the product complex of the gas-phase ligand exchange Nb((CH3)3CN)(N(CH3)2)3 + AlCl3 → Nb((CH3)3CN)(N(CH3)2)2Cl + Al(N(CH3)2)Cl2, singlet; PW6B95-D3(BJ)//ωB97X-D3(BJ) (remark: not checked against measurements); enthalpy minus the summed enthalpies of the isolated reactants, all at 298 K -261.2 kJ mol⁻¹
reactant-side complex (Al(CH3)3 + Si(NH2)(OSiH3)3 → Al(CH3)2(NH2) + Si(CH3)(OSiH3)3, gas phase), singlet; second reactant: a molecular model of an amino group on oxide; surface modeled: silicon oxynitride; r2SCAN-D4//ωB97X-D3(BJ) (remark: not checked against measurements); enthalpy minus the summed enthalpies of the isolated reactants, all at 298 K -90.1 kJ mol⁻¹
an intermediate of the gas-phase addition WO2Cl2 + HCHO → W(HCOO)(OH)Cl2, singlet, whose only reacting bonds are the old H-C and the new C-O; PW6B95-D3(BJ)//ωB97X-D3(BJ) (remark: not checked against measurements; strong spin-orbit coupling is left out); enthalpy minus the summed enthalpies of the isolated reactants, all at 298 K -32.9 kJ mol⁻¹
the product complex of the gas-phase ligand exchange ZrCl4 + Si2H6 → ZrHCl3 + SiH3SiH2Cl, singlet; PW6B95-D3(BJ)//ωB97X-D3(BJ) (remark: not checked against measurements); enthalpy minus the summed enthalpies of the isolated reactants, all at 298 K 78.5 kJ mol⁻¹
reactant-complex minimum on the gas-phase potential energy surface for the addition MoO2Br2 + HCHO → Mo(HCOO)(OH)Br2, singlet state; ωB97M-V//ωB97X-D3(BJ) (remark: not checked against measurements); enthalpy minus the summed enthalpies of the isolated reactants, all at 298 K -31.8 kJ mol⁻¹
reactant-complex minimum along the gas-phase reaction coordinate for MoOF4 + HOSiH2OSiH2OH → Mo(OSiH2OSiH2OH)(OH)F4, singlet; second reactant: a molecular model of a pair of neighbouring silanols; surface modeled: silica; PBE0-D3(BJ)//ωB97X-D3(BJ) (remark: not checked against measurements); enthalpy minus the summed enthalpies of the isolated reactants, all at 298 K -72.1 kJ mol⁻¹
reactant complex of the gas-phase reaction MoH2Cp2 + C6H5OH → MoH(OC6H5)Cp2 + H2, singlet; second reactant: a molecular model of a phenolic hydroxyl; surface modeled: an oxidised carbon mask, or a resist; PBE0-D3(BJ)//ωB97X-D3(BJ) (remark: not checked against measurements); enthalpy minus the summed enthalpies of the isolated reactants, all at 298 K -38.6 kJ mol⁻¹
product complex of the gas-phase oxygen transfer MoO2I2 + CO → MoOI2 + CO2, singlet state; ωB97M-V//ωB97X-D3(BJ) (remark: not checked against measurements; spin-contaminated); enthalpy minus the summed enthalpies of the isolated reactants, all at 298 K 31.9 kJ mol⁻¹
reactant complex of the gas-phase ligand exchange Mo(CH2CHCH2)Cp(CO)2 + Al(CH3)3 → Mo(CH2CHCH2)(CH3)(CO)2 + Al(CH3)2Cp, singlet state; PW6B95-D3(BJ)//ωB97X-D3(BJ) (remark: not checked against measurements); enthalpy minus the summed enthalpies of the isolated reactants, all at 298 K -50.8 kJ mol⁻¹
the reactant complex of the gas-phase silylation GaF3 + SiH4 → Ga(SiH3)F2 + HF, singlet; PBE0-D3(BJ)//ωB97X-D3(BJ) (remark: not checked against measurements); enthalpy minus the summed enthalpies of the isolated reactants, all at 298 K -31.8 kJ mol⁻¹
the reactant complex of the gas-phase ligand exchange PtF6 + Al(CH3)3 → Pt(CH3)F5 + Al(CH3)2F, triplet; PBE0-D3(BJ)//ωB97X-D3(BJ) (remark: not checked against measurements; strong spin-orbit coupling is left out); enthalpy minus the summed enthalpies of the isolated reactants, all at 298 K -412.5 kJ mol⁻¹
product complex for NH3 + Si(OCH3)(OSiH3)3 → Si(OH)(OSiH3)3 + CH3NH2 in the gas phase, singlet; second reactant: a molecular model of a methoxy group; surface modeled: silica; PW6B95-D3(BJ)//ωB97X-D3(BJ) (remark: not checked against measurements); enthalpy minus the summed enthalpies of the isolated reactants, all at 298 K -50.4 kJ mol⁻¹